Calculated properties

We ran DD-RSH-CAM on a titanium antisite on the aluminum site in rhombohedral magnesium aluminum titanium oxide MgAl2TiO6 [R3] (site 3a at 0 0 0.21) and found that its (0/+) donor level below the conduction band is 2.00 eV.